{"compound": "BaMg₂AuCd intermetallic", "space_group": "I4mm, no. 107", "method": "DFT-HSE06", "density of electronic states g(E) within roughly 0.4 eV on either side of the Fermi level [states/eV per atom]": 0.572}
{"compound": "TaNbV2Cr2", "space_group": "P-4m2", "system": "2 + 2 superlattice", "method": "revTPSS", "density of electronic states g(E) within roughly 0.4 eV on either side of the Fermi level [states/eV per atom]": 0.627}